First-principles data

monoclinic NbTa3C2Se4 [Cm, monoclinic]
functional: r2SCAN+D3(BJ)+SOC
remark: doubtful: it includes the strain energy of another functional's geometry
E_f: -0.93 eV atom⁻¹

tetragonal TlCu2BSe4 [I-4, tetragonal]
functional: PET-OMAD-S (machine-learned potential)
volume: 20.6 Å3/atom

AgMgSbO4 [I-4]
functional: r²SCAN
ρ: 4.443 g cm⁻³
nearest-neighbor distance averaged over all atoms: 1.962 Å
unit cell dimension a: 5.294 Å
lattice constant c: 8.479 Å
avg. NN distance at the Mg site (4 neighbors): 1.952 Å

MgZnGeO4 [Imma]
functional: HSE
calculated energy gap: 4.21 eV

La4CuIn3 [Pmm2], +1% uniaxial strain along [010], other dimensions held
functional: PET-OMat-S (machine-learned potential)
remark: without LO-TO splitting
highest Γ-point phonon frequency: 148 cm^-1

tetragonal GaCa3N3 [P4/mmm, tetragonal]
functional: DFT-LDA
electronic density of states near the Fermi level (within about 0.2 eV): 0.201 states/eV per atom

orthorhombic AlW3Mo4 [Pmmm, orthorhombic]
functional: GGA-PBEsol
electronic density of states near the Fermi level (within about 0.2 eV): 0.774 states/eV per atom
modulus of rigidity (Hill average): 108.8 GPa
Young's modulus (Voigt–Reuss–Hill average): 287.1 GPa
VRH Poisson's ratio: 0.320
longitudinal wave velocity of the polycrystalline aggregate: 5.622 km s⁻¹
transverse sound velocity vt of the polycrystalline aggregate: 2.891 km s⁻¹

CsRb3Te2 [P-4m2]
functional: GGA-PBEsol
elastic Debye temperature θD: 109.3 K

rhombohedral Cd3BeTe3Se [R3m, rhombohedral]
functional: MACE-MPA-0+D3(BJ) (machine-learned potential)
transverse sound velocity vt of the polycrystalline aggregate: 1.586 km s⁻¹
elastic Debye temperature θD: 171.9 K

orthorhombic Hf2CaBaO6 [Imm2, orthorhombic], at the lattice parameters of SrCaHf2O6
functional: r²SCAN
remark: without LO-TO splitting
highest Γ-point phonon frequency: 840 cm^-1

MgPt [P4/mmm]
functional: r²SCAN
remark: without LO-TO splitting
highest Γ-point phonon frequency: 270 cm^-1

hexagonal In3Ni2RuMg3 [P-62m, hexagonal]
functional: r²SCAN
electronic density of states near the Fermi level (within about 0.2 eV): 0.604 states/eV per atom

monoclinic HgCu2SiSe2Te2 [C2, monoclinic]
functional: HSE
calculated lowest direct band-gap energy E_dir: 0.852 eV
directional harmonic mean hole mass ⟨1/mh*⟩⁻¹: 0.203 m0

Nb4V2CuAu3 [Amm2]
functional: PET-OMAD-S (machine-learned potential)
bulk modulus B: 183 GPa

rhombohedral Al2CaB2O7 [R32, rhombohedral]
functional: N12
volume: 12.9 Å3/atom

AlNb2Ru3 [P4/mmm]
functional: PET-OMat-S (machine-learned potential)
modulus of rigidity (Hill average): 79.59 GPa
Young's modulus (Voigt–Reuss–Hill average): 213.1 GPa
elastic constant C11: 298.4 GPa
elastic constant C12: 187.0 GPa
elastic constant C13: 170.3 GPa
elastic constant C33: 324.4 GPa

tetragonal Mn3Nb2Ta [P4/mmm, tetragonal]
functional: GGA-PBEsol
minimum optical phonon frequency ω_min at the Γ point (imaginary modes negative): 87.55 cm^-1

TaMoCo2 [Cmmm]
functional: GGA-PBEsol
minimum optical phonon frequency ω_min at the Γ point (imaginary modes negative): 65.11 cm^-1
e-ph coupling constant: 0.612
electron mean free path (EMFP) at room temperature: 4.617 nm

monoclinic antimony selenide bromide [P2_1/m, monoclinic]
functional: B3LYP
calculated lowest direct band-gap energy E_dir: 2.055 eV

tetragonal MoTaN [P4/nmm, tetragonal]
functional: r2SCAN+SOC
E_f: -0.88 eV atom⁻¹

Mg2SeTe [P3m1]
functional: WC
calculated energy gap: 1.69 eV

tetragonal Mn2Sr2OS2F2 [I4/mmm, tetragonal]
functional: vdW-DF2
volume: 18.0 Å3/atom

ZrHf2Mo [P4/mmm]
functional: r²SCAN
electronic density of states near the Fermi level (within about 0.2 eV): 1.445 states/eV per atom
⟨vF⟩: 3.484 10⁵ m/s
Drude plasma energy ħω_p averaged over directions: 5.293 eV
in-plane Drude plasma frequency: 5.838 eV
bare c-axis plasma frequency ωp,c: 3.984 eV
product of resistivity and electron mean free path, averaged over directions: 7.129 10⁻¹⁶ Ω m²

orthorhombic diindium trioxide [Pbcn, orthorhombic], +0.75% [010] uniaxial strain
functional: sX-LDA
calculated energy gap: 2.25 eV
experiment: unstrained In2O3 (bixbyite, Ia-3): band gap = 2.9 eV